Gd3CuO6 (gadolinium copper oxide) (space group P-1, #2) / r²SCAN / mass loss as O2 in the first decomposition step 1.3 %
Mn2FeTaO6 (space group R3) / r2SCAN+U / largest local moment 4.18 μ_B / μ0M 0.00 T / ferromagnetic stabilization energy relative to the lowest competing magnetic order -64 meV per magnetic atom
BaCdSb2 (space group I4/mmm) / r2SCAN+rVV10 / ρ_calc 6.44 g/cc / energy relative to the most stable decomposition products 14 meV per atom / E_coh 3.05 eV per atom / DOS(EF) 0.15 per eV per atom; vs experiment: density 6.56 g/cm³ (SrZnBi2 type, single crystal, X-ray density, X-ray diffraction)
Li-Ca-Ni compound LiCaNi4 (space group F-43m, #216) / r²SCAN (remark: the magnetic order is undecided) / largest local moment 0.31 μ_B / μ0M 0.14 T / absolute value of the spin polarization at EF 31 % / ferromagnetic stabilization energy relative to the lowest competing magnetic order 2 meV per magnetic atom